Formula; Space group; Case; Theory; Remark; Result
silicon (Si); Fd-3m; Mg substituting for Si at the 90° Shockley partial, Burgers vector 1/6⟨112⟩, line along ⟨110⟩, glide plane (111), core structure: glide set, with the double-period reconstruction, one defect per 15.4 Å of line; HSE06 on r²SCAN geometries; the same calculation in r2SCAN missed its lab check; "binding energy to the dislocation (positive = attractive) for a mid-gap Fermi level, charge state 0 at the core and -1 in the bulk 1.22 eV; dislocation binding energy of the defect with charge +1, positive if attractive 1.26 eV; dislocation binding energy of the defect with charge 0, positive if attractive 1.35 eV; dislocation binding energy of the defect with charge -1, positive if attractive 1.04 eV; dislocation binding energy of the defect with charge -2, positive if attractive 1.04 eV"
ruthenium metal (Ru); P63/mmc; Ta replacing Ru at the 1/3⟨11-20⟩(0001) edge dislocation, slip vector 1/3⟨11-20⟩, slip plane (0001), line sense along ⟨1-100⟩, linear defect density 1 per 9.3 Å; RPBE on PBEsol geometries; the same calculation in r2SCAN missed its lab check in other metals; binding energy to the dislocation (positive = attractive) 1.04 eV
germanium (Ge); Fd-3m; B substituting for Ge at the 30° Shockley partial, Burgers vector 1/6⟨112⟩, line along ⟨110⟩, glide plane (111), core structure: glide set, with its core atoms paired along the line, one defect per 16.1 Å of line; r2SCAN; this method missed its lab check in Si; "binding energy to the dislocation (positive = attractive) at a Fermi level 0.09 eV above the VBM 0.24 eV; binding energy to the dislocation (positive = attractive) at a Fermi level 0.23 eV above the VBM 0.24 eV"
nickel (Ni); Fm-3m; Al_Ni at the 1/2⟨110⟩ edge dislocation, 1/2⟨110⟩(111) slip system, dislocation line along ⟨112⟩, one defect every 8.7 Å along the dislocation; RPBE; the same calculation in r2SCAN missed its lab check; binding energy to the dislocation (positive = attractive) 0.16 eV
InP; F-43m; In on P's site at the P core of the perfect 60° dislocation, Burgers vector 1/2⟨110⟩, line along ⟨110⟩, glide plane (111), core structure: glide set, with a 5/7 ring and a single period, one defect per 16.7 Å of line; dielectric-dependent r²SCAN hybrid on r²SCAN geometries; "the same calculation in r2SCAN missed its lab check in Si; includes the potential of a charged line, which depends on the cell"; defect–dislocation binding energy (>0 attractive), Fermi level 63% up the band gap, core charge +2, bulk charge 0 2.68 eV
gallium(III) nitride (GaN); P63mc; interstitial Li at the threading mixed (a+c) dislocation, b = 1/3⟨11-23⟩, line direction [0001], slip plane (1-100), lowest-energy core found, one defect every 10.4 Å along the line; HSE06 on r²SCAN geometries; "the same calculation in r2SCAN missed its lab check in Si; may not be converged with the cell's size"; dislocation binding energy of the defect with charge +1, positive if attractive 1.68 eV
molybdenum (Mo); Im-3m; substitutional Ag on the Mo site at the 1/2⟨111⟩ screw dislocation, b = 1/2⟨111⟩, line direction ⟨111⟩, defect spacing of 8.1 Å along the line; RPBE on PBEsol geometries; the same calculation in r2SCAN missed its lab check in other metals; binding energy to the dislocation (positive = attractive) 0.86 eV
aluminum (Al); Fm-3m; Mo_Al at the 1/2⟨110⟩ edge dislocation, 1/2⟨110⟩(111) slip system, dislocation line along ⟨112⟩, one defect every 9.8 Å along the dislocation; RPBE on PBEsol geometries; "the same calculation in r2SCAN missed its lab check; only the best place tried, as it's hardly bound or is repelled"; binding energy to the dislocation (positive = attractive) -0.03 eV
gallium(III) arsenide (GaAs); F-43m; Mg_Ga at the As core of the 90° Shockley partial dislocation, Burgers vector 1/6⟨112⟩, line along ⟨110⟩, glide plane (111), core structure: glide set, with the double-period reconstruction, one defect per 16.0 Å of line; r2SCAN; "this method missed its lab check in Si; includes the potential of a charged line, which depends on the cell"; "binding energy to the dislocation (positive = attractive) at a Fermi level 0.2 eV above the VBM 0.74 eV; binding energy to the dislocation (positive = attractive) at a Fermi level 0.82 eV above the VBM 0.74 eV"
SiC; P63mc; Cu on Si's site at the C core of the basal 30° Shockley partial, 4H polytype, Burgers vector 1/3⟨1-100⟩, line along ⟨11-20⟩, glide plane (0001), core structure: glide set, with its core atoms paired along the line, one defect per 12.3 Å of line; HSE06 on r²SCAN geometries; the same calculation in r2SCAN missed its lab check in Si; "binding energy to the dislocation (positive = attractive) at a Fermi level 0.46 eV above the VBM 1.73 eV; binding energy to the dislocation (positive = attractive) at a Fermi level 2.39 eV above the VBM 1.34 eV"
copper (Cu); Fm-3m; sulfur replacing copper at the 60-degree (1/2)⟨110⟩ dislocation, 1/2⟨110⟩(111) slip system, dislocation line along ⟨110⟩, one defect every 7.6 Å along the dislocation; RPBE on PBEsol geometries; the same calculation in r2SCAN missed its lab check; binding energy to the dislocation (positive = attractive) 0.21 eV
tungsten (W); Im-3m; interstitial boron at an edge dislocation with Burgers vector along ⟨100⟩, b = ⟨100⟩, ξ ∥ ⟨011⟩, (011) glide plane, defect repeated periodically every 8.9 Å along the line; r²SCAN on PBEsol geometries; this method missed its lab check; binding energy to the dislocation (positive = attractive) 4.00 eV